DFT results

α-alumina, phosphorus incorporated on the oxygen sublattice, spin state with total moment 0 μB for defect charge +7 and 1 μB for defect charge +6
functional: HISS
remark: it has rearranged away from the named sites; one charge is never the lowest (negative U); the same atoms are lower as another defect; an unsure charge correction; such barriers missed their lab check, and real ones can be far lower
Marcus capture barrier (electron capture at charge +7): 1.60 eV
classical capture barrier from the configuration-coordinate curves (hole capture at charge +6): 0.57 eV
Marcus capture barrier (hole capture at charge +6): 0.68 eV

HBr adsorbed on Si(111)-(1×1)-H with monolayer H termination of the top Si atoms, molecularly adsorbed at 0.87 per nm²
functional: r²SCAN+rVV10
net Bader charge on the adsorbate: -0.02 e
vacuum level shift on adsorption: 0.25 eV

organosilicate glass (SiCOH) with CH3/Si = 1/3 (Si30C10O55H30 model), reaction Si-O + HCl → Si-Cl + H-O of one molecule with one Si-O bond, lowest-lying among such bonds considered
functional: r²SCAN on r²SCAN+rVV10 geometries
remark: barely checked against measurements; the glass is a bond-switching model; probably about 0.2 eV too low, to judge by coupled cluster on molecules
transition-state energy (relative to the free gas and the empty glass): 0.99 eV

α-cristobalite SiO2(101) at a single-silanol coverage of 4.9 groups/nm², etch step (*O)2Si(OH)2 + HF(g) → (*O)SiF(OH)2 + *OH (HF breaking the Si-O back bond; once the site has reacted with 1 H2O), in-plane cell area of 1.63 nm²
functional: transition-state theory on RPBE//r²SCAN+rVV10
remark: r2SCAN+rVV10 missed its lab check on barriers
log10 of the rate of crossing the barrier in s⁻¹ (from the gas at 1 Torr, per free site, 25 °C): -15.9
log10 of the rate of crossing the barrier in s⁻¹ (from the gas at 1 Torr, per free site, 250 °C): -8.4
log10 of the rate of crossing the barrier in s⁻¹ (from the gas at 1 Torr, per free site, 600 °C): -4.4
log10 of the rate constant of crossing the barrier in s⁻¹ (from the adsorbed state, 25 °C): -11.4
log10 of the rate constant of crossing the barrier in s⁻¹ (from the adsorbed state, 250 °C): -1.5
log10 of the rate constant of crossing the barrier in s⁻¹ (from the adsorbed state, 600 °C): 3.7

amorphous-phase InGaZnO4, In atom (neighbours O at 2.04, 2.11, 2.16, 2.24 and 2.26 Å; H at 2.13 Å; nearest metal Zn at 3.04 Å; 2.13 Å from the defect) at an O vacancy holding two H (charge +1; as two H on metals; the missing O was bonded to 3 In and 1 Zn; nearest metals Zn at 1.7 Å, In at 2.3 Å, In at 2.3 Å, In at 2.5 Å and Zn at 3.0 Å)
functional: HSE06 on r²SCAN geometries
remark: a learned potential made the glass; the structure isn't a minimum in HSE06; this form is never the stable one in HSE06
net s spin on the atom (in its PAW sphere): 0.001 electrons
net p spin on the atom (in its PAW sphere): 0.007 electrons
net d spin on the atom (in its PAW sphere): 0.011 electrons

neutral B atom interacting with a neutral Sc atom in vacuum, lowest electronic state obtained, classical binary collision, repulsive part of the potential only, energy in the centre-of-mass frame
functional: scalar-relativistic r²SCAN
remark: not checked against measurements
momentum-transfer cross section (at 100 eV): 1.88 Å²
momentum-transfer cross section (at 300 eV): 1.02 Å²
momentum-transfer cross section (at 1000 eV): 0.414 Å²
momentum-transfer cross section (at 3000 eV): 0.159 Å²

SrTiO3/CaTiO3 superlattice (perovskite structure, (001) orientation), 1 and 1 cation planes in turn, stress-free, space group Pmc21
functional: PBEsol
remark: not checked against measurements
lowest zone-center optical phonon (40-atom cell, no LO-TO splitting): 66 cm-1
highest zone-center optical phonon (40-atom cell, no LO-TO splitting): 811 cm-1

Ir adatom on Si/Ir(111) at a precoverage of 16.5 Si per nm², A = 1.03 nm²
functional: r²SCAN+rVV10//rev-vdW-DF2
remark: the same calculation in rev-vdW-DF2 missed its lab check on clean surfaces; the surface itself rearranges; the layer has a lower arrangement that the search missed; the layer is metastable
formation energy (against Ir(s)): -0.86 eV
change in adsorption energy from the clean surface (positive if weaker): -2.80 eV